Task: estimate the r2SCAN result for orthorhombic AlGe2MoN5 (Cmc2_1).
Answer: volume 10.9 Å³ per atom

Task: estimate the r2SCAN result for monoclinic MoNi4P (Pm).
Answer: volume 11.4 Å³ per atom

Q: What does r2SCAN give for orthorhombic Lu2RuB6 (Pbam)?
A: The volume is 10.1 Å³ per atom.

Task: estimate the r2SCAN result for CsNi3S4 (P6/mmm).
Answer: volume 23.4 Å³ per atom

Q: What does PBEsol give for rhombohedral HfNbFe3Ru (R3m)?
A: The volume is 13.7 Å³ per atom.

Q: What does r2SCAN give for Ni2Pd3Cu3 (P4mm)?
A: The volume is 12.6 Å³ per atom.

Task: estimate the B3LYP result for tetragonal Rh2WO6 (P4_2/mnm).
Answer: volume 11.0 Å³ per atom

Q: What does r²SCAN+U give for monoclinic lithium nickel oxide (C2/c)?
A: The volume is 8.3 Å³ per atom.

Task: estimate the r2SCAN result for triclinic TaFeAl2 (P1).
Answer: volume 14.4 Å³ per atom

Q: What does r2SCAN give for trigonal Mg7B (P-3m1)?
A: The volume is 19.9 Å³ per atom.

Task: estimate the r²SCAN+U result for orthorhombic copper ferrite (Imma).
Answer: volume 10.6 Å³ per atom

Task: estimate the rev-vdW-DF2 result for HfTe2 (R-3m).
Answer: volume 30.6 Å³ per atom

Task: estimate the r2SCAN result for monoclinic La3Y2Si5 (C2/m).
Answer: volume 24.4 Å³ per atom

Task: estimate the r2SCAN result for GeIr2O5 (Cc).
Answer: volume 10.5 Å³ per atom

Task: estimate the r2SCAN result for CaNiN2 (C2/m).
Answer: volume 14.2 Å³ per atom

Task: estimate the r2SCAN result for tetragonal MnMoN (P4/nmm).
Answer: volume 11.2 Å³ per atom

Q: What does r²SCAN+rVV10 give for monoclinic LaNi2Au3Sb4 (Pc)?
A: The volume is 21.1 Å³ per atom.

Q: What does r²SCAN+U+rVV10 give for monoclinic NiCoSnO5 (P2_1/c)?
A: The volume is 9.9 Å³ per atom.

Task: estimate the r2SCAN result for monoclinic SrCoSb2S5 (P2_1/c).
Answer: volume 24.8 Å³ per atom

Task: estimate the r²SCAN+rVV10 result for monoclinic RhSiSe3Cl (C2/m).
Answer: volume 23.7 Å³ per atom

Task: estimate the r2SCAN result for tetragonal TiCo2Zn (I4/mmm).
Answer: volume 12.2 Å³ per atom

Task: estimate the r²SCAN+rVV10 result for monoclinic ZnSbCl7 (C2/m).
Answer: volume 23.9 Å³ per atom

Task: estimate the r2SCAN result for tetragonal YNiBi (P4/nmm).
Answer: volume 22.4 Å³ per atom

Q: What does r²SCAN+rVV10 give for monoclinic Ga2SnO3 (P2/m)?
A: The volume is 14.5 Å³ per atom.

Q: What does r2SCAN give for Pb3Ru2O8 (C2)?
A: The volume is 14.5 Å³ per atom.

Q: What does r²SCAN+U give for triclinic Mg2Cd5FeSn4O16 (P1)?
A: The volume is 13.1 Å³ per atom.

Task: estimate the r2SCAN result for triclinic Sc4Si3 (P1).
Answer: volume 19.4 Å³ per atom

Q: What does r2SCAN give for rhombohedral Li4O3 (R3m)?
A: The volume is 8.2 Å³ per atom.

Task: estimate the r2SCAN result for orthorhombic Ti5WB9 (Cmcm).
Answer: volume 9.2 Å³ per atom

Q: What does r²SCAN+U give for monoclinic CrTiO4 (Cc)?
A: The volume is 10.0 Å³ per atom.

Q: What does r2SCAN give for cubic Co3In7 (Im-3m)?
A: The volume is 19.9 Å³ per atom.

Q: What does r2SCAN give for TaAs2 (Immm)?
A: The volume is 18.3 Å³ per atom.